First-principles data

compound; system; functional; remark; excess stress per face along the cell's 5.04 Å edge (positive if tensile) [N/m]; excess stress per face perpendicular to the cell's 5.04 Å edge (positive if tensile) [N/m]; magnitude of the shear excess stress per face along the cell's 5.04 Å edge [N/m]
freestanding Hf0.5Zr0.5O2 membrane with (001) faces and 6 cation layers, derived from the polar oIII polymorph (Pca2_1); polar axis c, Hf and Zr in alternate planes, with 1 HF taken up on each face per 26 Å² cell, faces named by its polarization as cut; r2SCAN+rVV10; "not checked against measurements; the film left that phase as it relaxed, and what it became depends on the search"; -3.08; 4.33; 1.58